Computed values

interstitial nickel impurity in amorphous hydrogenated carbon (a-C:H, 36% H), charge state 0, averaged over cells by r2SCAN meta-GGA (remark: the glass is a bond-switching model; an electronic state is unsure) -> Bader net charge q_B of Ni at the top of the migration barrier 0.45 e, total magnetization at the diffusion saddle point 0.0 μB, distance from Ni to its nearest atom at the transition state of migration 1.51 angstrom, E_strain of the glass (transition state of migration) 2.35 eV
hafnium carbide (Fm-3m, no. 225), vacancy-assisted Ni migration, Hf-site substitutional–vacancy pair, vacancy also on the Hf site by r2SCAN meta-GGA -> Bader charge of Ni in the lowest-energy configuration 0.33 e, magnetic moment of the nickel atom in the minimum-energy configuration 0 μB, relaxation volume in the lowest-energy state -7.8 Å³, closest Ni-C contact in the lowest-energy structure 2.07 angstrom
excess Ni atom in non-crystalline La2Si2O7, charge state 0, averaged over cells by r2SCAN meta-GGA (remark: a learned potential made the glass) -> Bader net charge q_B of Ni at the initial site of the migration path 0.18 e, M_tot at the migration IS 0.0 μB, Ni nearest-neighbor distance before migration 1.80 angstrom, deformation energy of the glass, initial site of the hop 0.53 eV
scandium trialuminide (Pm-3m, no. 221), substitutional Ni solute on the Al site at a coherent (111) twin boundary, reflection twin by r2SCAN (VASP) -> Bader charge of Ni at the site nearest the fault plane -1.3 e, d_min(Ni–Al) at the site closest to the fault plane 2.602 angstrom, off-center displacement of Ni at the site closest to the fault plane 0.02 angstrom, net atomic charge of Ni from Bader analysis, far from the fault -1.1 e, shortest nearest-neighbour distance d(Ni–Al) at a site remote from the fault 2.763 angstrom, off-center displacement of Ni far from the fault 0.01 angstrom
β-Si3N4(0001) with 6.0 NH2 and 6.0 NH per nm², Ni atom (in C3NiO3; bonded to 3 C, and to N of the surface) of the adsorbed product of the step Ni(CO)4 → Ni(CO)3* + CO, coverage 0.67 per nm² by r2SCAN on r2SCAN+rVV10 geometries (remark: the product may have lower forms) -> Ni Bader charge (ground state) 0.55 e, Bader charge of Ni with the core hole (hole charge included) 0.64 e, increase in the adsorbate's Bader electron population with the core hole (an overestimate of the charge transfer) 0.13
extra Ni atom in phosphosilicate glass with one P to eight Si, net charge 0, mean of per-cell minimum-energy sites by r2SCAN meta-GGA (remark: the glass is a bond-switching model) -> Bader charge on the Ni atom 0.72 e, N↑ − N↓ 0.7 μB